Simulation summary

r2SCAN gives the (10-1) surface of TiNbGaGe3 in C2 an electron work function of 4.31 eV.